MgCdZnSe3 [P1]
functional: DFT-HSE06
remark: doubtful: it includes the strain energy of another functional's geometry
Mg2ZnSe3–Cd2ZnSe3 mixing energy (Cc endmembers as reference): -0.225 meV per atom

ScNb2Mn3 [P4/mmm], at 4 GPa
functional: DFT-r2SCAN
remark: doubtful: the cells may be in different spin or electronic states, so their differences needn't come from the stated change
average volume per atom: 16.4 Å³/atom

Cs2SICl3Br2 [Fmm2]
functional: DFT-PBEsol
harmonic average of the effective mass of holes over crystal directions: 1.049 m_e
polycrystalline shear modulus in the Voigt-Reuss-Hill approximation: 6.40 GPa
VRH Young's modulus: 16.14 GPa
maximum zone-centre phonon frequency ω_max of the modelled cell: 320.6 cm⁻¹
Cs2SCl4Br2–Cs2SI4Br2 mixing energy (I4/mmm endmembers as reference): 12.23 meV per atom
VRH Poisson's ratio: 0.262

Sn2HfSiS2Se6 [Cm]
functional: HISS
calculated VBM–CBM gap: 1.27 eV

MgLaAg2Al [I-4m2]
functional: vdW-DF3-opt2
ΔH_f: -0.30 eV/atom

AuPd [Pmmn]
functional: PBEsol+DMFT
largest lasting magnetic moment of any d shell in the paramagnetic regime: 0.041 μB
maximum short-time (τ = 0) d-shell moment: 0.642 μB
quasiparticle mass renormalisation: 1.066

Li3PSe4 [I-42m]
functional: LDA+U
remark: without LO-TO splitting
highest-frequency Γ mode without LO–TO splitting: 430 cm⁻¹

Lu4Ir2AgAuC2 [I4/mmm], +1.12% [100]/[001] shear strain
functional: DFT-PBEsol
density of states within about 0.2 eV of the Fermi energy: 0.275 states/eV per atom
strain energy per atom: 0.333 meV per atom
τ_shear: 0.544 GPa

Sc2AlGaN4 [C2/m], +1.2% equibiaxial strain in (001)
functional: DD-r2SCANH
calculated minimum direct band gap: 2.893 eV

Ga4CN2O [I-42m]
functional: r2SCAN+D4
calculated VBM–CBM gap: 2.04 eV

CsNaMoCl6 [P312], +1.2% equibiaxial strain in (0001)
functional: MACE-MPA-0 (machine-learned potential)
average volume per atom: 35.9 Å³/atom

LiHfPdIn [F-43m]
functional: DFT-r2SCAN
ρ: 10.01 g/cm^3
mean nearest-neighbor separation: 2.799 angstrom
a-axis lattice constant: 6.463 angstrom
mean distance between the hafnium site and the 8 closest atoms: 2.799 angstrom

Co5In [P-62m]
functional: DFT-PBEsol
density of states within about 0.2 eV of the Fermi energy: 1.221 states/eV per atom
spin polarization near E_F: -63.00 %
polycrystalline shear modulus in the Voigt-Reuss-Hill approximation: 71.11 GPa
VRH Young's modulus: 189.1 GPa
elastic stiffness coefficient c11: 256.6 GPa
elastic stiffness coefficient c12: 149.0 GPa

InGaS2Se [Cm], +0.75% equibiaxial strain in (001)
functional: DFT-HSE06
calculated VBM–CBM gap: 1.35 eV

Sc4Al3InO12 [P-1]
functional: DFT-PBEsol
remark: doubtful: the cell and its end members may not have kept one structure
ScAlO3–ScInO3 mixing energy (Pnma endmembers as reference): 27.79 meV per atom

CaGe [Cmcm], +1.5% equibiaxial strain in (001)
functional: DFT-r2SCAN
frequency of the lowest Γ-point optical mode (negative values denote imaginary frequencies): 83.23 cm⁻¹

ScPt2Ag [P4/mmm]
functional: optB88-vdW
remark: doubtful
density of states within about 0.2 eV of the Fermi energy: 0.318 states/eV per atom
average Fermi velocity: 4.104 10⁵ m/s

SrPtZn [P63/mmc], lattice fixed to that of BaPtZn
functional: HSE12
calculated VBM–CBM gap: 0.00 eV

Pt3B [P6322]
functional: PET-OMAD-S (machine-learned potential)
remark: without LO-TO splitting
highest-frequency Γ mode without LO–TO splitting: 593 cm⁻¹

BeMgZn2S4 [P-42m], -0.5% biaxial strain in the (100) plane
functional: DFT-r2SCAN
strain energy per atom: 0.293 meV per atom
half-trace of the in-plane stress tensor (compression negative): -0.502 GPa

BiGaO3 [Cm], +2% equibiaxial strain in (001)
functional: MACE-MPA-0 (machine-learned potential)
strain energy per atom: 5.974 meV per atom
half-trace of the in-plane stress tensor (compression negative): 3.295 GPa

Cs3RbLi2P2 [Pm], -3% [100] uniaxial strain
functional: r2SCAN+D3(BJ)-ATM
calculated minimum direct band gap: 1.433 eV

BaAuIn3 [I4mm], -1% biaxial strain in the (110) plane
functional: DFT-HSE06
calculated VBM–CBM gap: 0.00 eV

Cs2HgFBr3 [Immm]
functional: DFT-r2SCAN
harmonic average of the effective mass of holes over crystal directions: 0.850 m_e